Calculated properties

gallium zinc oxide (amorphous, 1 Ga per 5 Zn), Zn atom (neighbours O at 1.95, 2.00, 2.01 and 2.02 Å; nearest metal Ga at 2.84 Å; 4.79 Å from the defect) at an O vacancy (charge +1; the missing O was bonded to 1 Ga and 2 Zn; nearest metals Ga at 1.7 Å, Zn at 1.9 Å, Zn at 2.3 Å, Zn at 3.3 Å and Zn at 3.6 Å) by DFT (r2SCAN) (remark: not checked against measurements; a learned potential made the glass; the structure isn't a minimum in HSE06; the isotropic part lacks core polarization; this form is never the stable one in HSE06) -> isotropic ⁶⁷Zn hyperfine coupling 10.0 MHz, principal ⁶⁷Zn hyperfine value (smallest in size) 9.1 MHz, principal ⁶⁷Zn hyperfine value (middle in size) 9.4 MHz, principal ⁶⁷Zn hyperfine value (largest in size) 11.6 MHz
cubic Si (Fd$\bar{3}$m, cubic), hydrostatic tensile loading by DFT (r2SCAN) -> stiffness of the softest long-wavelength acoustic wave (at 12% mean linear strain) 36.4 GPa
rhenium solute at the Σ5 (210)[001] coincidence-site-lattice symmetric tilt boundary in bcc molybdenum, preferred segregation site, areal solute density 1/0.89 nm⁻² by DFT (r2SCAN) -> shortest Re-Mo distance from the solute 2.59 Å, Bader charge of the Re solute -0.84 e, Voronoi volume of the Re solute 15.5 Å³
Mg-doped polar orthorhombic ZrO$_2$ (Pca2₁) with Mg on 9.38% of cation sites and charge-compensating vacancies on 4.69% of O sites, zero stress, one Zr$_{29}$Mg$_3$O$_{61}$ special quasirandom structure (SQS) by hybrid DFT (HSE06) (remark: a more distorted form of the stress-free polar phase is lower) -> mean static permittivity (at fixed strain) 26.5, static permittivity along the long axis a (at fixed strain) 20.7, static permittivity along b (at fixed strain) 25.3, static permittivity along the polar axis c (at fixed strain) 33.4
tetragonal ZrSiO$_4$ (I4$_1$/amd, tetragonal), N-on-O substitution (N$_\text{O}$), charge 0, spin 1/2, about Cs symmetry, nucleus: O with 1 Si at 1.63 Å and 2 Zr at 2.13 to 2.27 Å, 3.07 Å from the atom with the most spin, mean of 2 alike by DD-PBE0 on HSE06 geometries -> isotropic ¹⁷O hyperfine coupling a -1.69 MHz, axial ¹⁷O hyperfine coupling b (A∥ = a + 2b) -1.51 MHz, quadrupole coupling eQVzz/h of ¹⁷O -2.70 MHz, net spin on the atom (in its Voronoi cell) 0.008 electrons
gaseous SiH2(OH)2, name: dihydroxysilane by binary-encounter-Bethe (BEB) theory on Hartree-Fock orbitals with an ωB97M-V threshold (remark: not checked against measurements) -> peak total electron-impact ionization cross section 6.77 Å², electron energy at the peak of the ionization cross section 85 eV
the reaction CHCHCHCHCCH* → CHCHCH* + CHCCH* on Si-terminated PtSi(011) (axes b < a < c) by rev-vdW-DF2 -> C-C distance in the transition state (breaking bond) 2.21 Å, magnitude of the transition state's imaginary frequency (rigid slab) 356 cm-1, net Bader charge on the adsorbate in the transition state -1.86 e, zero-point correction to the forward barrier -0.09 eV
gaseous IrO4, name: iridium tetroxide by binary-encounter-Bethe (BEB) theory on Hartree-Fock orbitals with an ωB97M-V threshold (remark: not checked against measurements; its ionization threshold is unsure; Hartree-Fock's electronic state may differ from DFT's) -> total electron-impact ionization cross section at 100 eV 8.58 Å², total electron-impact ionization cross section at 200 eV 7.70 Å², total electron-impact ionization cross section at 500 eV 4.99 Å², total electron-impact ionization cross section at 1000 eV 3.15 Å²
AlH$_2$(Me-amd)* → AlH$_2$* + Me-amd* on CoAl(110) (Al/Co termination), Me-amd: N,N'-dimethylacetamidinate by RPBE//rev-vdW-DF2 (remark: the path may rise further; a much lower path may exist; only an estimate, as no saddle converged) -> activation barrier from the adsorbed reactant 2.21 eV, energy of the transition state relative to the gas-phase reactant -0.60 eV
free-standing rutile (P42/mnm) TiO$_2$(110) slab with 4 cation layers, 2×1 slab, +2 O (as peroxide) per surface per 38 Å² cell by HSE06 on r2SCAN+rVV10 geometries (remark: not checked against measurements) -> surface energy (mean of both faces, relative to the crystal and free O2 at 0 K) 1.50 J/m², energy change from the bare film (per O added as a peroxide, taking up O2, negative if favorable) 1.217 eV, magnitude of the difference between its faces' vacuum levels 0.00 eV, change in ionisation energy from the bare film (from the bulk band edge, mean of both faces) 0.31 eV
Nb-doped 2H-WSe$_2$ (P63/mmc) with 2% of W sites substituted (3.2×10²⁰ cm⁻³), layered bulk crystal, periodic neutral dopants, pristine r2SCAN+rVV10 cell, no SOC by TASK on r2SCAN+rVV10 geometries (remark: not checked against measurements) -> energy of the conduction valley at 0.25 of the way from K to H relative to the band edge (undoped host) 0.186 eV, change on doping in the energy of the conduction valley at 0.25 of the way from K to H relative to the band edge 0.001 eV, depth of the valence valley at K below the valence band edge (undoped host) 0.222 eV, change on doping in the depth of the valence valley at K below the valence band edge -0.022 eV
gas-phase reaction Mg(C5Me5)2 → Mg(C5Me5) + C5Me5 by ωB97M-V//PBE0-D3(BJ) (remark: not checked against measurements) -> bond dissociation enthalpy at 298 K 321.2 kJ/mol, Gibbs energy of reaction at 298 K and 1 bar 257 kJ/mol, Gibbs energy of reaction at 500 K and 1 bar 209 kJ/mol, Gibbs energy of reaction at 700 K and 1 bar 162 kJ/mol